{"formula": "amorphous InGaZnO4 of low density (4.75 g/cm³)", "case": "O atom (bonded to 1 Ga and 2 Zn at 1.79 to 1.92 Å), defect-free, quenched sample 4", "xc": "DFT (r2SCAN)", "remark": "such values missed their lab check; a learned potential made the glass", "¹⁷O quadrupolar coupling constant C_Q [MHz]": -4.74, "quadrupolar asymmetry parameter η_Q": 0.79}